Simulation summary

amorphous indium gallium zinc oxide with an atomic ratio of In:Ga:Zn = 3:1:2, O atom (bonded to 2 In and 1 Ga; 3.60 Å from the defect) at interstitial H (charge +1; as a hydroxyl; nearest metals Zn at 2.5 Å, In at 2.5 Å, Zn at 2.7 Å, In at 2.8 Å and Ga at 3.5 Å) by DFT (r2SCAN) (remark: such values missed their lab check; a learned potential made the glass; includes a lasting rearrangement of the glass) => ¹⁷O quadrupolar coupling constant C_Q 5.23 MHz, quadrupolar asymmetry parameter η_Q 0.06
CNC(CH₂)NC on the (0001) surface of ruthenium by optB88-vdW//rev-vdW-DF2 (remark: the same calculation in rev-vdW-DF2 missed its lab check) => formation energy relative to CH4(g), NH3(g) and H2(g) 5.37 eV